First-principles data

AM05 predicts that a (110)-oriented CoPt4Ni surface (No. 123) (3.8 Å thick film) has a net spin moment of 0.6 μ_B/atom. r2SCAN gives Ra substituting for Rb in CsRbAgSb (P21/m) (1 in 8) a computed widest band gap in the vicinity of the Fermi level of 1.290 eV and a computed energy separation between the highest filled and lowest empty states of 0.000 eV. LDA gives InVO4 (Cmcm) a computed widest band gap in the vicinity of the Fermi level of 3.104 eV and a computed energy separation between the highest filled and lowest empty states of 3.104 eV. MS2 predicts that a (100)-oriented ordered In0.2Al0.8P0.4As0.6 surface (No. 44) (8.0 Å thick film) (remark: doubtful: it includes the strain energy of another functional's geometry) has a surface energy γ of 0.8 J/m2.